Simulation summary

1. H interstitial near the nitrided SiO2/4H-SiC interface on the polar faces, 1.5 Å into the amorphous SiO2 from interface 1, the Si face, (0001), of 4H-SiC against nitrided SiO2, bonded to 1 C at charge +2, bonded to 1 C at charge -1: DFT (r2SCAN) (remark: one site in one model; includes a wider rearrangement of the stack; the same calculation in HSE06 missed its lab check) trap energy ET − EV for the 0/-1 transition, with EV of 4H-SiC 2.40 eV